Calculations on the (0001) facet of Pd₃Cu (P6₃/mmc) (film thickness 8.9 Å) with r²SCAN yield an electron work function of 5.08 eV.
Calculations on the (10-10) surface of Y2MnGa3 (P63/mmc) (14.3 Å film) with optB88-vdW yield an electron work function of 2.81 eV.
Calculations on the (101̄0) facet of Y₃Ag₂Al (P3̄m1) (film thickness 4.4 Å) with HSE06 yield an electron work function of 2.94 eV.
With PBEsol, we obtain for the (100) surface of NdRh2Ge2 (I4/mmm) (4.1 Å film) an electron work function of 4.11 eV.
With HSE06, we obtain for the (110) facet of ScTi₄Ir₅ (P4/mmm) (film thickness 8.3 Å) an electron work function of 4.44 eV.
With rev-vdW-DF2, we obtain for a (111) surface slab of niobium (thickness ≈ 11 Å, W substituted for the outermost Nb) an electron work function of 5.22 eV.
With HISS, we obtain for the (110) surface of AuAg5 (P4/mmm) (4.1 Å film) an electron work function of 4.47 eV.
With PBEsol, we obtain for a (110) surface slab of MgCu₅ (film thickness ~10 Å, {311}-oriented with respect to the parent cubic axes, Ag in place of the outermost Cu) an electron work function of 4.39 eV.
With AM05, we obtain for the (110) facet of MnAu₈Cu₂ (C2/m) (film thickness 7.7 Å) an electron work function of 4.55 eV.
With r²SCAN, we obtain for the (311) facet of L12 NbRu₃ (film thickness 7.0 Å) an electron work function of 4.26 eV.
With HSE06, we obtain for the (010) facet of Ca₂O₂Cl₃ (C2/m) (film thickness 4.0 Å) an electron work function of 6.80 eV.
Calculations on the (001) surface of In4Bi (C2/m) (5.5 Å film) with HSE12s (remark: doubtful) yield an electron work function of 3.88 eV.
With PBEsol, we obtain for the (010) facet of TaMo (C2/m) (film thickness 6.8 Å) an electron work function of 4.77 eV.
With r²SCAN, we obtain for the (111) facet of Sc₂Ni₆B (Fm3̄m) (film thickness 17.3 Å) an electron work function of 4.45 eV.
Calculations on a (100) film of FeSb2O6 (about 9 Å thick) with LDA yield an electron work function of 6.14 eV.
With HISS, we obtain for the (101̄0) facet of CaVGe₃ (P6₃/mmc) (film thickness 5.3 Å) an electron work function of 4.06 eV.
Calculations on the (100) surface of Fr2WOCl5 (I4mm) (3.6 Å film) with r²SCAN+rVV10 yield an electron work function of 4.22 eV.
With WC, we obtain for the (100) facet of Ca₆ZnAl (I4/mmm) (film thickness 7.9 Å) an electron work function of 2.01 eV.
Calculations on the neutral sulfur vacancy (V_{S}) in a sheet of tantalum carbosulfide (periodic cell with 35 atoms) with HSE06 (remark: doubtful) yield an electron work function of 5.49 eV.
Calculations on a (110) surface slab of SrLa₂ (thickness ≈ 8 Å, Ca substituted for the outermost Sr) with HSE06 yield an electron work function of 2.84 eV.
With r²SCAN, we obtain for the (100) facet of WRh₂Cu (I4/mmm) (film thickness 7.7 Å) an electron work function of 4.85 eV.
Calculations on the (110) surface of ScHfCu (I4mm) (4.4 Å film) with r²SCAN yield an electron work function of 3.46 eV.
With r²SCAN, we obtain for the (010) facet of Ir₂MnTe₆ (C2/m) (film thickness 7.9 Å) an electron work function of 4.91 eV.
With LDA, we obtain for the (100) facet of Ag₈Sb (I4/mmm) (film thickness 8.7 Å) (remark: doubtful) an electron work function of 4.49 eV.